formula & symmetry & case & functional & remark & result \\
\hline
YNb2O5N & P21/c & - & r2SCAN & - & E$_f$ -2.89 eV per atom \\
AgIn$_2$AsSe$_2$ & I-4m2 & - & r2SCAN+rVV10 & - & V/N 27.8 Å^3/atom \\
Ca4AsCl5 & C2/m & (001) surface & r2SCAN & - & ionization energy 5.03 eV \\
HoVB$_4$ & Pbam & - & r2SCAN & 4f levels left out & theoretical electronic band gap 0.00 eV \\
KNi$_3$(PO$_4$)(P$_2$O$_7$) & P2$_1$/c & - & r2SCAN+U & - & density 3.98 g/cc; energy above the lowest-energy combination of other phases -7 meV per atom \\
alpha-BaZn$_2$As$_2$ & - & - & r2SCAN & - & E$_f$ -0.84 eV per atom \\
Fe$_{10}$AlB$_3$ & Fm-3m & (100) facet & r2SCAN & - & γ$_{surf}$ 2.54 J m-2 \\
FePd$_6$Bi & P4/mmm & (112) facet & r2SCAN & - & work function Φ 4.73 eV \\